First-principles data

Formula & System & Method & Remark & log10 of the rate constant from the adsorbed state in s⁻¹ at 250 °C \\
\hline
clean W(110) & reaction [S]* + HfCl4 → Cl* + [S]HfCl3* at a full inhibitor layer of butanethiol (bound by BuSH → C4H9* + S* + ½ H2; 2.7 per nm²), 1.48 nm² slab cell, gas phase at 10 Pa & transition-state theory on rev-vdW-DF2//r2SCAN+rVV10 & not checked against measurements; an unconfirmed saddle; the top may be a constrained point on the way into the layer; with estimated vibrations & 8.2 \\